Si3GeTe4I4 in P1, -2.25% biaxial strain in the (010) plane; sX-LDA; theoretical direct gap Eg,dir 0.903 eV
Sc2MgGeN4 in I-42m, no. 121, in the unit cell of MgSc2SiN4; r2SCAN+D3(BJ); theoretical direct gap Eg,dir 3.557 eV
MgLa2GeO6 in R-3, +3% uniaxial strain along [11-20]; HSE12+SOC; theoretical direct gap Eg,dir 6.463 eV; E_strain 7.972 meV atom⁻¹; longitudinal stress in uniaxial tension (+) or compression (−) 7.363 GPa
half-Heusler IrTiAs in F-43m, no. 216, under 4 GPa; DD-r2SCANH; theoretical direct gap Eg,dir 1.708 eV